First-principles data

- AgMgAsS4 [I-4]: BEEF-vdW lowest ω_opt(Γ) (< 0 if imaginary) 54.60 cm⁻¹
- trigonal CaGaPO [P3m1, no. 156]: PBEsol lowest ω_opt(Γ) (< 0 if imaginary) 124.6 cm⁻¹, mean phonon thermal conductivity κph at a temperature of 300 K 11.29 W/m-K, 300 K lattice thermal conductivity (LTC) transverse to the c axis 12.05 W/m-K, c-axis κ_lat at room temperature 9.789 W/m-K, mean phonon thermal conductivity κph at room temperature, excluding phonon-isotope scattering 11.48 W/m-K
- triclinic Bi2Cl2I3Br [P1, no. 1]: LDA lowest ω_opt(Γ) (< 0 if imaginary) 30.52 cm⁻¹
- LaScPt2Zn [I-4m2]: SevenNet-0 (machine-learned potential) lowest ω_opt(Γ) (< 0 if imaginary) 57.19 cm⁻¹
- rhombohedral NaAgYInI6 [R3, no. 146], -1% biaxial strain in the (0001) plane: r2SCAN lowest ω_opt(Γ) (< 0 if imaginary) 29.88 cm⁻¹
- tetragonal Sr2PdAuN [P4/mmm, no. 123]: PBEsol lowest ω_opt(Γ) (< 0 if imaginary) -95.22 cm⁻¹
- tetragonal InGa2AlAs4 [I-42m, no. 121]: HSE06 lowest ω_opt(Γ) (< 0 if imaginary) 74.02 cm⁻¹
- monoclinic Pb2Cd2SeSTe2 [Pm, no. 6]: PBEsol lowest ω_opt(Γ) (< 0 if imaginary) 29.48 cm⁻¹
- tetragonal In3AuBi4 [I-42m, no. 121]: HSE06 lowest ω_opt(Γ) (< 0 if imaginary) 25.32 cm⁻¹
- rhombohedral Rb2InBiCl6 [R3, no. 146]: r2SCAN lowest ω_opt(Γ) (< 0 if imaginary) 41.57 cm⁻¹, mean high-frequency relative permittivity 3.575, n_avg (long-wavelength limit, mean over directions) 1.891
- tetragonal CsAgMgTe2 [I-4m2, no. 119], on the lattice of CsAgCdTe2: PBEsol lowest ω_opt(Γ) (< 0 if imaginary) 44.08 cm⁻¹, mean high-frequency relative permittivity 6.349, n_avg (long-wavelength limit, mean over directions) 2.520, optical birefringence (extraordinary minus ordinary) -0.156
- tetragonal Sc2HfInC [P4/mmm, no. 123]: HSE06 lowest ω_opt(Γ) (< 0 if imaginary) 126.0 cm⁻¹
- trigonal MgH2CdO2Cl2 [P3m1, no. 156]: r2SCAN lowest ω_opt(Γ) (< 0 if imaginary) 38.66 cm⁻¹, mean high-frequency relative permittivity 3.043, n_avg (long-wavelength limit, mean over directions) 1.744, optical birefringence (extraordinary minus ordinary) -0.048
- orthorhombic GaAl4NAs4 [Imm2, no. 44], at 6 GPa: GFN1-xTB (tight binding) lowest ω_opt(Γ) (< 0 if imaginary) -32.76 cm⁻¹
- trigonal NaLi2LaSb2 [P-3m1, no. 164]: PET-OMat-S (machine-learned potential) lowest ω_opt(Γ) (< 0 if imaginary) 86.14 cm⁻¹, mean phonon thermal conductivity κph at a temperature of 300 K 2.761 W/m-K, 300 K lattice thermal conductivity (LTC) transverse to the c axis 3.149 W/m-K, c-axis κ_lat at room temperature 1.986 W/m-K, mean phonon thermal conductivity κph at room temperature, excluding phonon-isotope scattering 2.784 W/m-K
- orthorhombic InTaO4 [Cmmm, no. 65]: LDA lowest ω_opt(Γ) (< 0 if imaginary) 64.92 cm⁻¹